compound  symmetry  functional  result
Cu3IrY2Ge4  #115  r2SCAN meta-GGA  nearest neighbours (Cu–Ge) 2.34 Å; nearest neighbours (Ir–Ge) 2.46 Å; nearest neighbours (Y–Ge) 3.13 Å
Li2AgNpCl8  P-1  r²SCAN+U  site moments (Ag) -0.38 μB; site moments (Np) 2.85 μB
GaCu3Sc4  #166  r2SCAN meta-GGA  plasma frequency 4.64 eV; rms Fermi velocity 4.60 ×10⁵ m/s; resistivity times mean free path 10.9 ×10⁻¹⁶ Ω m²; lowest plasma frequency 4.56 eV; highest plasma frequency 4.68 eV; resistivity times mean free path along best axis 10.6 ×10⁻¹⁶ Ω m²
C5H9NO6S  #2  r²SCAN+rVV10  electrons per atom (filled shells, N 2p) 3.9; band centre from the valence band top (filled shells, N 2p) -7.33 eV; electrons per atom (filled shells, S 3p) 4.2; band centre from the valence band top (filled shells, S 3p) -2.09 eV
half-Heusler SnPdHf  -  r2SCAN meta-GGA  gap slope with pressure 5.2 meV/GPa; calculated gap slope with log volume -0.71 eV; calculated least direct gap slope with log volume -0.42 eV; hydrostatic bulk modulus 135 GPa
PbAgSeF  #129  r2SCAN meta-GGA  shear modulus 22.6 GPa; Young's modulus 60.6 GPa; Poisson ratio 0.34; density 8.45 g/cm³; hydrostatic bulk modulus 62.1 GPa; universal anisotropy index 0.20
PtZnTeO6  #163  r2SCAN meta-GGA  mean Bader charge (Zn) 1.47 e; mean Bader charge (Pt) 1.65 e; mean Bader charge (Te) 3.35 e; mean Bader charge (O) -1.08 e
NiVNb  #74  r2SCAN meta-GGA  reflectance (450 nm) 57 %; reflectance (550 nm) 59 %; reflectance (633 nm) 59 %; reflectance (650 nm) 60 %
Ta3ZrC4  #221  r2SCAN meta-GGA  permittivity at 633 nm (ε1) -5.5; permittivity at 633 nm (ε2) 6.7
Ta2Eu2O7  #63  HSE06 hybrid DFT  calculated band gap 0.00 eV
LaTi4P6O24  #1  r²SCAN+U  magnetisation 0.026 T
lanthanum rhodate  #63  r²SCAN + SOC  valence spin splitting 0.00 meV; valence spin splitting coefficient α 0.00 eV Å; conduction spin splitting 0.00 meV; conduction spin splitting coefficient α 0.00 eV Å
Ru2Rb4OCl10  #139  r²SCAN+rVV10  distance to the next valence band 0.00 eV
Ag3PtCa4  #6  r2SCAN meta-GGA  elastic constant (C44) 27.2 GPa; elastic constant (C55) 18.6 GPa; elastic constant (C66) 27.4 GPa; elastic constant (C15) 0.1 GPa; elastic constant (C25) 1.0 GPa; elastic constant (C35) -1.5 GPa
Al6PtRu5  #71  r2SCAN meta-GGA  interband ε2 (3 eV) 11; interband ε2 (5 eV) 6.4
Ag2SrF6  #11  r2SCAN meta-GGA  hole mass (at 11° from the normal to the bc plane) 5.2 m_e; hole mass (along b) 20 m_e; hole mass (at 11° from c) 26 m_e
AgSb2TeSe3  #166  r²SCAN+rVV10  interband ε2 (0.5 eV) 13; interband ε2 (0.75 eV) 3.0; interband ε2 (1 eV) 3.4; interband ε2 (1.25 eV) 2.9; interband ε2 (1.5 eV) 3.0; interband ε2 (2 eV) 11
CuC2O2N2H10Cl2  #2  r²SCAN+rVV10  quadrupole coupling size (Cu) 58.4 MHz; highest NQR line (Cu) 29.4 MHz; field gradient Vzz (C) 4.56 ×10²¹ V/m²; field gradient's asymmetry (C) 0.08; field gradient Vzz (O) -24.1 ×10²¹ V/m²; field gradient's asymmetry (O) 0.93
Ga2S3  P6122  r2SCAN meta-GGA  distance to the next valence band 0.25 eV
OsCuSrO5  #15  r2SCAN meta-GGA  sizes of spin moments (with spin-orbit coupling, Os) 0.43 μB; net spin moment (with spin-orbit coupling) 0.90 μB per formula unit
LaLi2IO6  #148  r2SCAN meta-GGA  electron effective mass 1.40 m_e
NiRh2Ir2  Immm  r2SCAN meta-GGA  electrons per atom (filled shells, Ni 3d) 8.8; band centre from the Fermi level (filled shells, Ni 3d) -2.03 eV; electrons per atom (filled shells, Rh 4d) 8.2; band centre from the Fermi level (filled shells, Rh 4d) -3.31 eV; electrons per atom (filled shells, Ir 5d) 7.8; band centre from the Fermi level (filled shells, Ir 5d) -3.77 eV
KCsGeSe3  #12  r²SCAN+rVV10  hole mass (along b) 1.1 m_e; hole mass (at 11° from the normal to the ab plane) 3.5 m_e; hole mass (at 11° from a) 12 m_e
Ge3TeSe2  Cmc21  r²SCAN+rVV10  nearest neighbours (Ge–Se) 2.52 Å; nearest neighbours (Ge–Te) 2.73 Å